* Y2GeO5 (space group C2/c, #15), (111) surface: r2SCAN E_surf 1.14 J/m2
* Mg4W13Ru12 (space group I-43m, #217), (110) surface: r2SCAN E_surf 2.64 J/m2
* Mg2ZrO4 (space group P4122, #91), (110) surface: r2SCAN (remark: may be polar) E_surf 1.93 J/m2
* TlMg3Zn8Te12 (space group P1, #1), (010) surface: r2SCAN E_surf 0.32 J/m2
* LiTb4Ni (space group Cmc21, #36), (010) surface: r2SCAN E_surf 0.87 J/m2
* Ni4IrB3 (space group I4/mcm, #140), (101) surface, ISPIN = 1: r2SCAN E_surf 1.80 J/m2
* ScIn3(PO4)4 (space group P-4m2, #115), (100) surface: r2SCAN E_surf 0.68 J/m2
* W4BeB4 (space group C2/m, #12), (001) surface: r2SCAN E_surf 2.86 J/m2
* Pt3InSn5 (space group Imm2, #44), (031) surface: r2SCAN E_surf 0.62 J/m2
* Zr2Ge3 (space group Pmmn, #59), (111) surface: r2SCAN E_surf 1.31 J/m2
* Ra2Hf6N9 (space group P-31m, #162), (0001) surface: r2SCAN E_surf 0.11 J/m2
* Ba4As2Te (space group I-42d, #122), (001) surface: r2SCAN+rVV10 E_surf 0.71 J/m2